formula, space group, case, theory, plasma energy of the free electrons [eV]
Pt3Lu4, P4/mmm, -, "r2SCAN, from the optical spectrum", 4.71
Hf2S, P6_3/mmc, -, "r2SCAN, from the optical spectrum", 3.63
CdMgLi2, F-43m, -, "r2SCAN, from the optical spectrum", 7.14
Ni2P, Fm-3m, "wavelength: 633, thickness: 10", "PBEsol, from the optical spectrum", 6.72
Ba4Ti5P2O9, P4/mmm, -, "r2SCAN, from the optical spectrum", 2.25
Bi2BaLiBr, P4/nmm, -, "r2SCAN+rVV10, from the optical spectrum", 5.94
Pb7TaSe2, P3m1, "wavelength: 633, thickness: 10", "r2SCAN+rVV10, from the optical spectrum", 5.80
Sc4RbSe5, P-6m2, -, "r2SCAN+rVV10, from the optical spectrum", 2.41
CaSbTe2, P4/mmm, -, "r2SCAN+rVV10, from the optical spectrum", 7.03
AgZr2, I4/mmm, -, "r2SCAN, from the optical spectrum", 3.86
In2PdMg2, P4/mmm, -, "r2SCAN+rVV10, from the optical spectrum", 6.70
Pt2Sr2SiP, P-6m2, "wavelength: 633, thickness: 10", "r2SCAN, from the optical spectrum", 5.34